tetragonal LaAg3Ga (I4mm) was studied in GGA-PBEsol, where its lowest zone-centre optic mode frequency (negative when imaginary) equals 75.85 1/cm, its phonon-limited basal-plane resistivity at 300 K equals 33.29 micro-ohm cm, its phonon resistivity ρph parallel to c at T = 300 K equals 30.27 micro-ohm cm, its e-ph coupling constant equals 0.591 and its conduction-electron mean free path at 300 K equals 4.080 nm.

Within HSE, L10 FePt (P4/mmm) (at 6 GPa) is found to have a lowest zone-centre optic mode frequency (negative when imaginary) of 174.2 1/cm.

Within SevenNet-l3i5 (machine-learned potential), rhombohedral ordered CdS0.25Se0.25Te0.5 (R3m) (at 3 GPa) is found to have a lowest zone-centre optic mode frequency (negative when imaginary) of 38.28 1/cm.

Zn4SSeTe2 (Cm) (-3% uniaxial strain along [010]) was studied in PET-OMat-S (machine-learned potential), where its lowest zone-centre optic mode frequency (negative when imaginary) equals 36.31 1/cm.